Simulation summary

According to PBEsol, a hafnium-for-yttrium substitution (HfY) in CaC2-type YC₂ (on 1 of 8 sublattice sites) has a ΔE_sub of 0.8 eV. According to r²SCAN+rVV10, a selenium-for-arsenic substitution (SeAs) (next to 3 Al and 1 Ga) in GaAl₅As₃Sb₃ (space group P3m1) (on 1 of 12 sublattice sites) (remark: doubtful: it includes the strain energy of another functional's geometry) has a ΔE_sub of 0.3 eV.